{"compound": "zinc-blende AlAs", "space_group": "F-43m", "system": "C on Al's site, neutral, 1 unpaired electron, 1e20 defects/cm³", "method": "PBEsol (partly with r2SCAN force constants) + T-matrix and Boltzmann transport", "remark": "the same calculation in r2SCAN missed its lab check; leaves out scattering by the defect's spin or reorientation; the change in the bonds probably reaches beyond the atoms calculated; from a small supercell, whose images affect the defect strongly", "average phonon-defect scattering rate at 0.5 THz due to force-constant changes only [ns⁻¹]": 0.011, "average phonon-defect scattering rate at 1 THz due to force-constant changes only [ns⁻¹]": 0.20, "average phonon-defect scattering rate at 1.5 THz due to force-constant changes only [ns⁻¹]": 1.5, "average phonon-defect scattering rate at 2 THz due to force-constant changes only [ns⁻¹]": 9.5, "average phonon-defect scattering rate at 3 THz due to force-constant changes only [ns⁻¹]": 61, "average phonon-defect scattering rate at 4 THz due to force-constant changes only [ns⁻¹]": 49}
{"compound": "4-atom tantalum nucleus on the clean MgO(100) surface", "system": "lowest-energy isomer identified, without surface reaction", "method": "r2SCAN+rVV10", "remark": "this method missed its lab check", "binding energy per atom relative to isolated adatoms (positive = bound) [eV]": 3.09, "single-atom removal energy, referenced to an isolated adatom on the surface [eV]": 5.13, "formation energy per atom relative to the bulk metal [eV]": 3.27, "E_bind per atom, free-atom reference (positive = stable) [eV]": 5.03, "dissociation energy into adsorbed 2-atom and 2-atom clusters [eV]": 4.78}
{"compound": "amorphous SiO2 film surface with an areal OH density of 4.1/nm²", "system": "reaction C2H3O2* + NH3 → AcOH + NH2* at a full inhibitor layer of acetic acid (bound by AcOH + OH* → C2H3O2* + H2O; 3.4 per nm²), surface cell area 1.45 nm²", "method": "ωB97M-V//r2SCAN+rVV10", "remark": "r2SCAN+rVV10 missed its lab check on layers' densities and losses; one patch of a glass that a learned potential made; the slab has a lower form", "reaction energy from the separated reactants to the adsorbed products [eV]": -0.12, "E(separated products) − E(separated reactants) [eV]": 0.52, "byproduct desorption energy, E_des [eV]": 0.63}
{"compound": "self-trapped holes (a peroxide at charge +2) in amorphous In-Ga-Zn oxide (In:Ga:Zn = 1:4:1)", "system": "mean over sites at the top of the valence band", "method": "HISS", "remark": "a learned potential made the glass; not checked against measurements, and a related check on crystals missed", "(2+/0) defect level below the bottom of the conduction band [eV]": 2.51, "(2+/0) defect level above the top of the valence band [eV]": 1.38}
{"compound": "InGaZnO4", "space_group": "P2/m, No. 10", "system": "complex of a substitutional hafnium impurity at the indium site and a vacancy on the indium sublattice (Hf_In–V_In), ordered cations, ground-state configuration in each charge state", "method": "HSEsol", "remark": "not checked against measurements", "relaxation volume of the defect with charge -2, electron chemical potential at the VBM [Å³]": -0.2, "relaxation volume in charge state -2 with the Fermi level at the conduction band minimum [Å³]": -7.5, "biaxial strain coefficient of the formation energy ((001) plane, tensile strain positive) in charge state -2, Fermi energy at the valence-band maximum [meV/%]": -5, "strain coefficient of the formation energy for uniaxial stress along [100], tension positive, charge state q = -2, EF = VBM [meV/%]": 8}
{"compound": "isolated neutral Zr–Cs atom pair", "system": "lowest electronic state found, classical scattering, repulsive part of the potential, vs. center-of-mass energy", "method": "scalar-relativistic ωB97M-V", "remark": "not checked against measurements", "momentum transfer cross-section σmt at a collision energy of 100 eV [Å²]": 5.96, "momentum transfer cross-section σmt at a collision energy of 300 eV [Å²]": 3.65, "momentum transfer cross-section σmt at a collision energy of 1000 eV [Å²]": 1.94, "momentum transfer cross-section σmt at a collision energy of 3000 eV [Å²]": 1.04}
{"compound": "HfO2:Ce (Pca2₁, Ce on 6.25% of cation sites)", "system": "stress-free, Hf30Ce2O64 SQS supercell, one configuration", "method": "r2SCAN+rVV10", "remark": "not checked against measurements", "B_VRH [GPa]": 225, "GH [GPa]": 115}
{"compound": "a-In–Ga–Zn–O with cation ratio In:Ga:Zn = 1:1:4", "system": "Ga atom (bonded to 4 O; 2.97 Å from the defect) at an O vacancy (charge +2; the missing O was bonded to 2 Ga and 1 Zn; nearest metals Zn at 2.6 Å, Ga at 3.0 Å, Zn at 3.1 Å, Ga at 3.1 Å and In at 3.1 Å)", "method": "LAK on r2SCAN geometries", "remark": "such values missed their lab check; a learned potential made the glass; includes a lasting rearrangement of the glass", "nuclear quadrupole coupling constant C_Q of ⁷¹Ga [MHz]": 19.2}
{"compound": "the gas-phase dissociative electron attachment e⁻ + InMe2(SH) → InMe(SH) + CH3⁻", "method": "ωB97M-V//ωB97X-D3(BJ)", "remark": "not checked against measurements", "0 K thermochemical threshold energy [eV]": 2.66}
{"compound": "α-Al2O3", "system": "substitutional antimony impurity at the aluminum site (Sb_Al), spin magnetic moments of 0 and 1 μB in charge states +2 and +1, respectively", "method": "r2SCAN meta-GGA", "remark": "one charge is never the lowest (negative U); such barriers missed their lab check, and real ones can be far lower", "activation barrier for capture of an electron at charge +2, Marcus model [eV]": 0.44, "classical hole capture barrier at charge +1 from the configuration coordinate diagram [eV]": 0.57, "hole capture barrier from Marcus theory (initial charge state +1) [eV]": 0.37}
{"compound": "substitutional Ru at the W site 5.1 Å below the Si-terminated (112) surface of tetragonal WSi2", "method": "r2SCAN+rVV10 on rescaled rev-vdW-DF2 geometries", "remark": "the same calculation in rev-vdW-DF2 missed its lab check on pure metals", "energy to replace one tungsten atom with ruthenium using the elemental solids as reservoirs [eV]": -0.40}
{"compound": "aqueous cleavage of the Zn-O bond of Zn(OH)(H2O)2-OZn(OH)(H2O)2 (a cluster model of an oxide of In, Ga, Zn or Sn, such as IGZO or ITO) by F⁻", "system": "3 added explicit waters, c(etchant) = 1 mol/L, via initial addition of the new group to the metal", "method": "LC-ωPBE-D3(BJ)/SMD//B3LYP-D4", "remark": "this method missed its lab check; includes the metal's uptake of water; the metal may hold too few waters; forms with a further bridge, which can be much lower, were left out", "G(reactant complex) − G(separated reactants) at 25 °C [kJ/mol]": 1.5, "ΔG_TS1 relative to the sum of the isolated reactants (Zn–F bond making, T = 25 °C) [kJ/mol]": 26.8, "relative free energy of the pre-cleavage intermediate carrying a new non-aqua ligand on the metal (25 °C, sum of isolated reactants set to zero) [kJ/mol]": 3.1, "ΔG(isolated reactants → transition state 2) for cleavage of the Zn–O bond at 25 °C [kJ/mol]": 33.9, "ΔG(separated reactants → product complex) at 25 °C [kJ/mol]": 16.8}